ZrFe4P2 [P42/mnm], double counting: fixed, kelvin: 600 by r2SCAN+DMFT at 600 K with a fixed double counting → magnetic-ion character at the poorer band edge in DMFT, set to 0 if gapless or if a wide band determines the gap 0.00 %